compound  space group  functional  remark  result
magnesium cadmium mercury sulfide MgCdHgS3  Cm  DFT-r2SCAN  -  hole effective mass (harmonic mean over directions) 0.427 mₑ; GH 17.49 GPa; VRH Young's modulus 47.81 GPa; Poisson's ratio from the Hill-averaged bulk and shear moduli 0.367; isotropic aggregate VP 4.133 km s⁻¹
lithium mercury bromide LiHgBr3  C2/m  DFT (LDA)  -  hole effective mass (harmonic mean over directions) 0.762 mₑ
AgAl2Te3I  Cm  DFT (LDA)  doubtful  hole effective mass (harmonic mean over directions) 0.586 mₑ
ordered AlP0.75As0.25  Pmm2  DFT-r2SCAN  doubtful  hole effective mass (harmonic mean over directions) 0.363 mₑ